Simulation summary

Formula  Space group  Theory  ρλ product along [001] [10⁻¹⁶ Ω m²]
Au4Zn  I4/mmm  DFT (PBEsol)  9.713
TaCu3Al2  P4/mmm  DFT (r2SCAN)  23.58
Hf4PtCu  P4/mmm  DFT (r2SCAN)  38.98
AuIn2  P4/mmm  DFT (PBEsol)  12.74
SrSnP  P4/nmm  DFT (r2SCAN)  84.94
Ti2Nb3  R-3m  DFT (r2SCAN)  9.591
Pd2In  R3m  BEEF-vdW  12.45
AuSn2In  I4/mmm  DFT (PBEsol)  8.841